Fe₃Pd₈ in C2/m, no. 12, neutral V_Fe defect, site 2a at 0 0 0, Fe-rich
functional: r2SCAN
defect formation energy: 1.86 eV

cubic double perovskite Ba₂YBiO₆(100) surface, Ba₂O₂ termination above YBiO₄, from the bulk band edges
functional: r2SCAN
E_vac − E_VBM: 4.64 eV

TiSnO₃ in I4/m, no. 87, V_O defect, site 8h at 0.05 0.76 0, in the growth that favours it most
functional: r2SCAN+rVV10 with HSE06 band edges
remark: further charges may be stable; By its imaginary polar vibration the perfect crystal would distort at 0 K, and these numbers are for the undistorted form
ΔH_f (E_F = E_VBM + E_g/2): 0.89 eV

aragonite-type praseodymium orthoborate, Be_B defect, in the growth that favours it most
functional: r2SCAN with HSE06 band edges
defect formation energy ΔH_D,q (q = +1, E_F = E_V): 1.65 eV
defect formation energy ΔH_D,q (q = 0, E_F = E_V): 1.86 eV
defect formation energy ΔH_D,q (q = -1, E_F = E_V): 3.19 eV

Sr₃Ru₂O₉(110) surface in P-1, no. 2, O termination above Sr₂O₄, O and 2 O
functional: r2SCAN
surface energy σ: 0.60 J/m2

Mg₃ZnSe₄ in P-43m, no. 215, Seᵢ defect
functional: r2SCAN+rVV10 with HSE06 band edges
no. of unpaired electrons for defect charge +1: 1
no. of unpaired electrons for defect charge 0: 0.00
no. of unpaired electrons for defect charge -2: 0.00

GaAlO3 in Pna21, O vacancy, site 4a at 0.15 0.83 0.82
functional: r2SCAN with HSE06 band edges
remark: further charges may be stable
no. of unpaired electrons for defect charge +2: 0.00
no. of unpaired electrons for defect charge +1: 1
no. of unpaired electrons for defect charge 0: 0.00

In₂Ti₂O₇ in C2/m, no. 12, Tiᵢ defect
functional: r2SCAN with HSE06 band edges
zero-phonon line for hole capture in charge state +3: 2.81 eV
structural relaxation energy after a defect of charge +3 captures a hole: 1.08 eV
average phonon energy for hole capture in charge state +3: 68 meV
lower limit of the Huang-Rhys parameter for hole capture at q = +3: 16.0
classical barrier ΔE_b for non-radiative hole capture in the +3 charge state: 0.69 eV
luminescence band maximum for radiative capture of a hole by the defect with charge +3: 1.72 eV